Task: estimate the transition-state theory on rev-vdW-DF2//r²SCAN+rVV10 (no better than guessing on published processes) result for the initial uptake of dicarbonyl(cyclopentadienyl)(ethyl)ruthenium after the inhibitor (dimethylamino)trimethylsilane (100 Pa; a full layer wherever it stays) on bare Ru(0001) versus methylated amorphous SiO2 (a model of SiOCH), with 2.8 Si-CH3 and 1.4 OH per nm² (precursor pressure at the surface 10 Pa) (remark: this method missed its lab check on sticking probabilities; first steps on ideal surfaces, not a film's selectivity; one patch of a glass that a learned potential made; the slab may have a lower form; this approach missed its lab check on selectivity; uptake on Ru(0001) is rough).
Answer: log10 of the uptake rate on Ru(0001) over that on SiOCH (150 °C) 10.7, log10 of the uptake rate on Ru(0001) over that on SiOCH (250 °C) 8.2 and log10 of the uptake rate on Ru(0001) over that on SiOCH (350 °C) 6.8